Simulation summary

Within r2SCAN, Cu5Si2S (Cmcm) is found to have a ρ_calc of 6.14 g/cm^3, a decomposition energy (negative if stable) of 79 meV/atom, a cohesive energy (E_coh) of 4.10 eV atom⁻¹ and a D(EF) of 0.23 per eV per atom.
Y4ZrSi (P4mm) was studied in r2SCAN, where its maximum atomic magnetic moment μ_max equals 0.59 μ_B, its magnetisation μ0M equals 0.00 T and its magnitude of the spin polarisation P at the Fermi energy equals 0.00 %.
The (01-13) surface of BaSnGe (P-3m1) was studied in r2SCAN, where its surface energy σ equals 0.60 J/m^2.
Within r2SCAN, GeSi2N4 (P-3m1) is found to have a ρ_calc of 4.30 g/cm^3 and a cohesive energy (E_coh) of 5.41 eV atom⁻¹.
The (01-18) surface of Nb15Al3Sn2 (R32) was studied in r2SCAN, where its surface energy σ equals 2.12 J/m^2.
Within r2SCAN, SrCuIn5 (I-4m2) is found to have a ΔHf of -0.28 eV atom⁻¹.
Within r2SCAN+U, Fe2Si2O7 (Aea2) is found to have a ρ_calc of 2.86 g/cm^3 and a decomposition energy (negative if stable) of 95 meV/atom.
BaCrO3 (P4/mbm) was studied in r2SCAN, where its ρ_calc equals 6.54 g/cm^3, its decomposition energy (negative if stable) equals 114 meV/atom and its cohesive energy (E_coh) equals 5.39 eV atom⁻¹.
Within r2SCAN, Mn4Ir2H11 (P1) is found to have a ρ_calc of 7.12 g/cm^3, a decomposition energy (negative if stable) of -6 meV/atom and a cohesive energy (E_coh) of 3.26 eV atom⁻¹.
Fe2P3O10Cl (Pc) was studied in r2SCAN, where its ρ_calc equals 2.74 g/cm^3, its decomposition energy (negative if stable) equals 11 meV/atom and its cohesive energy (E_coh) equals 5.14 eV atom⁻¹.
Mg2HgZnTe4 (I-4) was studied in r2SCAN+rVV10, where its rigidity modulus equals 15 GPa and its Young's modulus equals 41 GPa.
Within r2SCAN+U+rVV10, Ni2Mo3Cl14 (P-1) is found to have a ρ_calc of 3.14 g/cm^3 and a decomposition energy (negative if stable) of 44 meV/atom.